1. surface reaction TiHCl₃* → TiCl₃* + H* on the Al-terminated γ-TiAl(110) surface: harmonic transition-state theory on r2SCAN+rVV10//rev-vdW-DF2 (remark: the same calculation in rev-vdW-DF2 missed its lab check on barriers; the energy of spin polarization is rev-vdW-DF2's; the slab's lower magnetic state isn't used) lg(k_rev/s⁻¹) at 300 °C, site-normalised, unit coverages 8.2
2. Si₂H₆* → 2 SiH₃* on F-precovered Mo(110) (10.7 F/nm²), 1.12 nm² of surface per periodic cell: harmonic transition-state theory on RPBE//rev-vdW-DF2 (remark: the layer rearranges into a higher form than its reference, and a lower one may exist; an adsorbed state may be short-lived; the layer has a lower arrangement that the search missed; only an estimate, as no saddle converged; further bonds break past the saddle) lg(k_rev/s⁻¹) at 300 °C, site-normalised, unit coverages -20.6
3. bond scission of adsorbed CHOH that gives CH* and OH* on the Si-terminated (101̄2) surface of TaSi₂: harmonic transition-state theory on rev-vdW-DF2 (remark: this method missed its lab check on barriers) lg(k_rev/s⁻¹) at 300 °C, site-normalised, unit coverages -6.4
4. elementary step CH₄* → CH₃* + H* on CH₃C-covered Ir(111) with 5.8 preadsorbed CH₃C per nm², 1.03 nm² of surface per periodic cell: harmonic transition-state theory on RPBE//rev-vdW-DF2 lg(k_rev/s⁻¹) at 300 °C, site-normalised, unit coverages 7.6, log10(s_r) at 300 °C, with s_r the reactive sticking coefficient without blocking by the layer -14.1
5. the reaction RuCl4* + H* → RuCl3* + HCl* on Al-terminated RuAl(100): harmonic transition-state theory on optB88-vdW//rev-vdW-DF2 (remark: the same calculation in rev-vdW-DF2 missed its lab check on barriers; a bond is so stretched that an adsorbate may be little more than its pieces; only an estimate, as no saddle converged) lg(k_rev/s⁻¹) at 300 °C, site-normalised, unit coverages 3.4
6. reaction HCl* + O* → OH* + Cl* on Sc/Si-terminated ScSi(010) (axes c < a < b): harmonic transition-state theory on rev-vdW-DF2 (remark: this method missed its lab check on barriers; the program warned about an electronic state; only an estimate, as no saddle converged; a reactant or product has no intact minimum) lg(k_rev/s⁻¹) at 300 °C, site-normalised, unit coverages -7.7
7. the reaction SiI3OCH(CH3)2* → SiI2OCH(CH3)2* + I* on Si-terminated C49-TiSi2(021) (axes a < c < b): harmonic transition-state theory on RPBE//rev-vdW-DF2 lg(k_rev/s⁻¹) at 300 °C, site-normalised, unit coverages 2.7, log10 of the reactive uptake coefficient per gas-surface collision at T = 300 °C -10.5
8. reaction Cu(P(CH3)3)(Cp)* + O* → Cu(cyclo[CCHCHCHCH])(P(CH3)3)* + OH* on Cu(111): harmonic transition-state theory on RPBE//rev-vdW-DF2 lg(k_rev/s⁻¹) at 300 °C, site-normalised, unit coverages 3.9
9. H loss from adsorbed CH₄ to give CH₃* and H* on β-Mo₂N(001) with Mo/N termination: harmonic transition-state theory on RPBE//rev-vdW-DF2 lg(k_rev/s⁻¹) at 300 °C, site-normalised, unit coverages 7.0, log10 of the reactive uptake coefficient per gas-surface collision at T = 300 °C -10.8
10. bond scission of adsorbed SiH₃SiH₂ that gives SiH₃* and SiH₂* on the Si-terminated (111) surface of CoSi₂: harmonic transition-state theory on optB88-vdW//rev-vdW-DF2 (remark: the same calculation in rev-vdW-DF2 missed its lab check on barriers; no saddle was found on the path) lg(k_rev/s⁻¹) at 300 °C, site-normalised, unit coverages 8.9
11. reaction Al(MeCp)I* → Al(MeCp)* + I* on Al/Sc-terminated Al3Sc(111): harmonic transition-state theory on RPBE//rev-vdW-DF2 lg(k_rev/s⁻¹) at 300 °C, site-normalised, unit coverages 8.5
12. CH₃CH₂CH₃_ads → CH₃CHCH₃_ads + H_ads on silicon-terminated NiSi₂(111): harmonic transition-state theory on RPBE//rev-vdW-DF2 lg(k_rev/s⁻¹) at 300 °C, site-normalised, unit coverages -2.3, log10 of the reactive uptake coefficient per gas-surface collision at T = 300 °C -19.3
13. bond scission of adsorbed Mo(CO)₆ that gives Mo(CO)₅* and CO* on the Si-terminated (110) surface of Mo₃Si: harmonic transition-state theory on RPBE//rev-vdW-DF2 (remark: a bond is so stretched that an adsorbate may be little more than its pieces) lg(k_rev/s⁻¹) at 300 °C, site-normalised, unit coverages -10.7
14. dissociation of adsorbed CH₂NH₂ into CHNH₂* and H* on Si-terminated t-WSi₂(112) (tetragonal): harmonic transition-state theory on rev-vdW-DF2 (remark: this method missed its lab check on barriers; the surface itself rearranges; the barrier may be too low, as DFT didn't follow the whole path) lg(k_rev/s⁻¹) at 300 °C, site-normalised, unit coverages 5.1
15. the reaction NbI5* + SiH3* → NbI4* + SiH3I* on Si-terminated NbSi2(10-12): harmonic transition-state theory on RPBE//rev-vdW-DF2 (remark: the surface itself rearranges; only an estimate, as no saddle converged) lg(k_rev/s⁻¹) at 300 °C, site-normalised, unit coverages 1.1
16. decomposition of adsorbed SiF₄ to adsorbed SiF₃ and adsorbed F on silicon-terminated tetragonal MoSi₂(112) with 7.3 extra silicon atoms preadsorbed per square nanometer, 1.24 nm² of surface per periodic cell: harmonic transition-state theory on r2SCAN+rVV10//rev-vdW-DF2 (remark: the same calculation in rev-vdW-DF2 missed its lab check on clean surfaces' barriers; the surface itself rearranges; the layer rearranges into a lower form than its reference; the search may have missed a lower arrangement of the layer) lg(k_rev/s⁻¹) at 300 °C, site-normalised, unit coverages -1.4